Calculated properties

## baddeleyite-type HfO<sub>2</sub>, hydrogen interstitial neighboring an indium dopant on a hafnium site, charge -1, spin 1/2, about C1 symmetry, nucleus: Hf with 7 O at 2.10 to 2.24 Å and 1 H at 2.38 Å, with the most spin
r2SCAN on HSE06 geometries results
remark: hardly checked against measurements for such a metal; this charge is never the stable one; the orbital term is left out, and may be large; the isotropic part lacks core polarization
isotropic component of the ¹⁷⁷Hf hyperfine tensor: -16.4 MHz
axial part (A∥ − A<sub>iso</sub>)/2 of the ¹⁷⁷Hf hyperfine tensor: 5.49 MHz